Computed values

compound  system  theory  remark  mean O-Cu ICOHP for added O bonded to 3 Cu [eV]  mean O-Cu bond order (ICOBI) for added O bonded to 3 Cu
initially bare Cu(110), after adsorbing 1.4 O per nm²  0.72 nm² cell  r²SCAN+rVV10  from a provisional projection  -2.33  0.29